Compound	Space group	Functional	Remark	Result	lab value
Hf4S	P63/mmc	r2SCAN+rVV10	-	net spin moment 0.00 Bohr magnetons per atom	-
thallium copper gold telluride Tl2CuAuTe2	Pmn21	r2SCAN+rVV10	-	G-modulus 16 GPa; tensile modulus 44 GPa	-
molybdenum ruthenium silicide MoRuSi	Pnma	r²SCAN	-	ρ 8.94 g cm⁻³; E_hull (compound itself excluded from the hull) 55 meV atom⁻¹; cohesive energy (E_coh) 5.93 eV per atom; density of states at the Fermi level 0.50 per eV per atom	-
monoclinic MnSb2S4	C2/m	r2SCAN+rVV10	-	E_f -0.47 eV per atom	-
MnCr5O16	P21/c	r²SCAN	the magnetic order is undecided	net spin moment 0.05 Bohr magnetons per atom	-
OsC3O3I3	P-1	r2SCAN+D3	-	net spin moment 0.00 Bohr magnetons per atom	-
MnHf2O5	Cmcm	PBE	-	net spin moment 0.00 Bohr magnetons per atom	-
Be18Al2SiC11	P3m1	r²SCAN	-	E_f -0.26 eV per atom	-
scandium cobalt phosphide ScCoP	Pnma	r²SCAN	-	bulk modulus 155 GPa	-
Gd2Ta3N5	P63/mmc	r²SCAN	-	E_f -1.45 eV per atom	-
sodium cobalt fluoride Na5Co2F12	P-1	r2SCAN+U	the magnetic order is undecided	maximum local moment m_max 3.13 Bohr magnetons; magnetization 0.15 T; magnetic energy difference ΔE = E_other − E_FM (lowest-energy other order) -1 meV per magnetic atom	-
lead lutetium copper sulfide PbLuCuS3	Cmcm	rev-vdW-DF2	-	E_f -1.16 eV per atom	-
Mn-Ni compound MnNi3	R-3m	r²SCAN	-	net spin moment 1.38 Bohr magnetons per atom	MnNi3 (Cu3Au(L1_2) type, ordered, Pm-3m): saturation moment per atom = 1.1 μB (extrapolated to 0 K, highest reported value)
zinc beryllium oxide Zn2BeO3	Cc	PBE	-	computed E_g (direct) 1.98 eV	-
AuPS4	P42/mcm	HSE06	-	computed E_g (direct) 2.46 eV	-
SmAlO3	R-3c	PBE	-	bulk modulus 187 GPa	SmAlO3 (perovskite): bulk modulus = 198 GPa (adiabatic aggregate value)
calcium iron gallium oxide Ca2FeGaO6	P21/c	PBE	-	maximum local moment m_max 2.18 Bohr magnetons; magnetization 0.00 T; magnetic energy difference ΔE = E_other − E_FM (lowest-energy other order) -15 meV per magnetic atom	-
cesium scandium iodide CsScI3	P63/mmc	r²SCAN	-	atomic volume 41.2 Å3/atom	-
calcium titanium oxide Ca2Ti5O12	P-1	DD-r2SCANH	-	computed E_g 4.38 eV	-
cesium bismuth sulfide CsBiS2	R-3m	r2SCAN+rVV10	-	atomic volume 30.1 Å3/atom	-
wurtzite beryllium telluride	-	r²SCAN	-	atomic volume 22.6 Å3/atom	-
Cu2ZnB2S5	C2	r²SCAN	-	E_f -0.52 eV per atom	-
potassium ruthenium rhodium antimonide KRuRhSb2	P4/nmm	r²SCAN	-	G-modulus 19 GPa; tensile modulus 48 GPa	-
lead zinc fluoride Pb2ZnF6	P-3m1	HSE06	-	net spin moment 0.00 Bohr magnetons per atom	-